Crystal	Space group	Case	Theory	Result	measured
Al2MgO4 spinel	-	+2% [110] uniaxial strain, lateral dimensions fixed	rigid-ion Morse (force field)	elastic strain energy 3.927 meV atom⁻¹; tension-positive uniaxial stress 6.578 GPa	-
Mg2SiO4	Fd-3m	-	SOGGA11	E_f -2.35 eV atom⁻¹	formation enthalpy = -2127 kJ/mol (ringwoodite, 298 K)
Cu2HgBrCl2I	P1	+0.8% biaxial strain in the (001) plane	DFT-HSE06	maximum first-shell bond length around chlorine 2.350 Å; relative change in the (001) interplanar spacing -1.006 %	-
SnGeO4	I41md	-	DFT-r2SCAN	V/N 10.7 A^3/atom	-